Computed values

Task: estimate the DFT-r2SCAN result for the zirconium indium boride Zr₂InB₂ (P6̄m2).
Answer: modulus of rigidity 104.8 GPa and Young's modulus 253 GPa

Task: estimate the r2SCAN+U result for the lithium cobalt chromium oxide Li₂CoCrO₄ (R3̄m).
Answer: total magnetic moment per atom 0.00 μB per atom

In the lab, B2O3 (amorphous) shows a density of 1.84 g/cm³ (commercial glass, from specific gravity). In the lab, B2O3 (hexagonal, P3121) shows a cohesive energy of 6.4718 eV per atom (0 K).
Task: estimate the r2SCAN+rVV10 result for B2O3 (P3121) (no spin).
Answer: D_calc 1.72 g/cm³ and cohesive energy 6.73 eV per atom

Q: What does r2SCAN+rVV10 give for LiZrON (Cmcm)?
A: The ΔHf is -2.37 eV per atom.

Task: estimate the DFT-HSE06 result for Na₁₅Zr₈ClO₂₄ (Cm).
Answer: ΔHf -2.57 eV per atom

Q: What does DFT-r2SCAN give for the magnesium neptunium ruthenium oxide MgNpRuO₆ (P2₁)?
A: The D_calc is 7.04 g/cm³, the decomposition energy (negative if stable) is 32 meV atom⁻¹ and the cohesive energy is 5.66 eV per atom.

Q: What does a photovoltaic cell's simulation (drift-diffusion, with HSE06's gap and AMSET on r2SCAN's bands) give for Zn₄SbAsI₂ (I4̄) (light: lamp, lifetime: 1, gap: HSE06, bands: semilocal)?
A: The η_cell under lamp irradiation is 27.0 %, the open-circuit voltage under lamp illumination is 0.93 V, the short-circuit responsivity under the lamp spectrum is 373 mA/W and the fill factor under lamp illumination is 78 %.

Q: What does r2SCAN linear response, Monte Carlo give for NiFe10O16 (C2221)?
A: The Curie temperature from linear-response exchange parameters is 934 K.

Task: estimate the DFT-r2SCAN result for LiSiBO₄ (Pc).
Answer: D_calc 2.77 g/cm³, decomposition energy (negative if stable) -6 meV atom⁻¹ and cohesive energy 6.17 eV per atom

Q: What does DFT-PBEsol give for Co8AlSi4 (R-3m)?
A: The modulus of rigidity is 95 GPa and the Young's modulus is 251 GPa.

Q: What does DFT-PBEsol give for the Li-Ni-Pt-Ga compound Li₂NiPt₆Ga₃ (I4/mmm)?
A: The B0 is 189 GPa.

Q: What does r2SCAN+rVV10, for one domain at 0 K give for wurtzite lithium bromide?
A: The absolute c-axis piezoelectric strain coefficient d33 is 18.5 pC/N.

Task: estimate the r2SCAN+rVV10 result for Sc₂GeS₅ (C2/m).
Answer: D_calc 3.08 g/cm³, decomposition energy (negative if stable) 21 meV atom⁻¹ and cohesive energy 5.00 eV per atom

Q: What does DFT-r2SCAN give for the barium silver tungsten telluride Ba₂Ag₂WTe₅ (P1)?
A: The average volume per atom is 31.8 Å3/atom.

Measurements on SrO2 (I4/mmm) find a formation enthalpy of -641.42 kJ/mol (298 K).
Task: estimate the DFT-r2SCAN result for strontium dioxide (SrO₂) (C2).
Answer: ΔHf -1.87 eV per atom

Q: What does DFT-r2SCAN give for the calcium palladium zirconium oxide Ca₂PdZrO₆ (R3)?
A: The average volume per atom is 13.1 Å3/atom.

Task: estimate the r2SCAN+rVV10 result for SbSe3 (P-1).
Answer: ΔHf -0.16 eV per atom

Q: What does DFT-r2SCAN give for Ca₂SnSiTe₆ (Pbam)?
A: The D_calc is 4.70 g/cm³, the decomposition energy (negative if stable) is 65 meV atom⁻¹ and the cohesive energy is 3.37 eV per atom.

Task: estimate the DFT-r2SCAN result for Y2Si5 (P21/m).
Answer: total magnetic moment per atom 0.00 μB per atom

Task: estimate the DFT-HSE06 result for the strontium hafnium oxide SrHf₇O₁₅ (P1̄).
Answer: theoretical energy gap 5.89 eV

Task: estimate the DFT-r2SCAN result for Sr₅GeP₂ (P2₁/c).
Answer: D_calc 3.68 g/cm³, decomposition energy (negative if stable) 3 meV atom⁻¹ and cohesive energy 3.48 eV per atom

Q: What does DFT-r2SCAN give for the tungsten iron cobalt phosphide WFe₂CoP₂ (Pmn2₁)?
A: The self-consistent r2SCAN anisotropy field is 17.8 T, the magnetic hardness parameter κ (self-consistent r2SCAN) is 4.05, the upper bound on (BH)_max from self-consistent r2SCAN is 58 kJ/m³ and the r2SCAN saturation magnetization μ_0M_s is 0.54 T.

Q: What does DFT-r2SCAN give for the scandium cobalt hydride ScCo₂H (C2/m)?
A: The B0 is 135 GPa.

Task: estimate the DFT-r2SCAN result for the lanthanum manganese iron sulfide LaMnFeS₄ (Imma).
Answer: theoretical minimum direct band gap 0.52 eV

In the lab, LiI (Fm-3m) shows a density of 4.06 g/cm³ (B1) and a cohesive energy of 130 kcal/mol, or 2.82 eV per atom (heat of vaporization).
Task: estimate the r2SCAN+rVV10 result for lithium iodide (LiI) (Fm3̄m).
Answer: D_calc 4.19 g/cm³, decomposition energy (negative if stable) -938 meV atom⁻¹ and cohesive energy 2.90 eV per atom

Q: What does DFT-r2SCAN give for LiHfPtAl (F-43m)?
A: The total magnetic moment per atom is 0.00 μB per atom.

Task: estimate the r2SCAN+U result for the copper nickel platinum oxide CuNi₂PtO₅ (Cm) (remark: the magnetic order is undecided).
Answer: total magnetic moment per atom 0.21 μB per atom

Q: What does r2SCAN+U give for the silver manganese iron oxide AgMnFeO₄ (P2/c)?
A: The energy of the lowest non-ferromagnetic order relative to the ferromagnetic state is -24 meV per magnetic atom.

Task: estimate the DFT-r2SCAN result for the lithium platinum hydride Li₄Pt₉H₂₇ (P4/mmm).
Answer: QTAIM atomic charge q(H) -0.13 e

Task: estimate the DFT-r2SCAN result for the manganese titanium oxide MnTiO₄ (I4₁md).
Answer: ΔHf -2.64 eV per atom

Task: estimate the DD-r2SCANH with spin-orbit coupling result for bismuth trioxide (Bi₂O₃) (P6₂).
Answer: offset of the lowest direct gap above the band gap computed with DD-r²SCANH 0.08 eV

In experiments on Zr0.8Y0.4O2.2 (alloy, cubic, Fm-3m), the density is 5.75 g/cm³ (single crystal, 298 K).
Task: estimate the DFT-r2SCAN result for Y2Zr4O11 (C2/m).
Answer: D_calc 5.74 g/cm³, decomposition energy (negative if stable) 29 meV atom⁻¹ and cohesive energy 7.44 eV per atom